1. Hf2CSn (R-3m, rhombohedral), Zr-on-Hf substitution, 1 in every 14 substituted: optB88-vdW DOS within ~0.4 eV of EF 0.449 states/eV per atom